First-principles data

MACE-MPA-0 (machine-learned potential) predicts that a neutral In-on-Ga antisite in In6Ga (C2/m) (28-atom cell, In-rich) (remark: doubtful: it relaxed to a cell whose proportions differ from the given one's by over 8%) has a defect formation energy of 0.02 eV.
WC predicts that a film, in (112̄0) orientation, of Br₆CrMgRb (about 10 Å thick, with I for the outermost Br) has an electron affinity of 5.34 eV.
DFT-r2SCAN predicts that N_S in PSU (No. 129) (1 in 8) has a density of states within about 0.4 eV of the Fermi level of 0.770 states/eV per atom, a spin polarisation near the Fermi level of 80.87 %, a net spin moment of the cell of 20.28 μB and a largest spin moment on one atom of 2.527 μB.
DFT-HSE06 gives Sn_In in InNp₂Pd₂ (No. 127) (1 in 6) (remark: not the ground state; doubtful: it includes the strain energy of another functional's geometry) a substitution energy of -1.54 eV.
DFT-HSE06 gives an ultrathin sheet of BrClCo₂Te₂ (No. 25) (2 layers) (remark: doubtful) a work function of 6.90 eV.
DFT-PBEsol predicts that V_Rh[0] in AgRh₂Zn₃ (No. 123) (24-atom cell, from the pure elements) has a defect formation energy of 1.13 eV.
HSEsol predicts that AlRbS₂ (No. 5) has a calculated widest gap near the Fermi level of 4.309 eV and a calculated gap between filled and empty levels of 4.309 eV.
DFT-r2SCAN predicts that Cu_Ge in a sheet of AlGe₂O₆Ta (1 in 6) (remark: doubtful) has a work function of 6.15 eV.
DFT-HSE06 gives the (010) surface of AgBiSe₃Sr (No. 11) (8.4 Å film) a surface energy of 0.40 J/m2.
DFT-r2SCAN predicts that Fe_Co in CoNbRu₅Ta (No. 123) (1 in 4) (remark: doubtful) has a substitution energy of -0.48 eV.
DFT-HSE06 predicts that the (110) surface of MgRu₂V (No. 123) (8.4 Å film) (remark: doubtful: it includes the strain energy of another functional's geometry) has a surface energy of 2.50 J/m2.
DFT-PBEsol predicts that Fe7Pt6 (R-3m) has an elastic constant C13 of 138.1 GPa, an elastic constant C33 of 433.0 GPa, an elastic constant C44 of 46.72 GPa, a largest spin moment on one atom of 2.608 μB, a Poisson's ratio (Hill average) of 0.346 and a longitudinal speed of sound in a polycrystal of 4.430 km/s.